Calculated properties

Al3Ge4La4Pt (#5) was studied in DFT-HSE06, where its calculated band gap equals 0.00 eV.

Al4Ga2Sr (#65) was studied in r2SCAN+SOC, where its calculated band gap equals 0.00 eV.

Within revPBE0, Mg5STe4 (#44) is found to have a calculated band gap of 3.58 eV.

Within SCAN+rVV10, AsP5Sn6 (#8) is found to have a calculated band gap of 0.38 eV.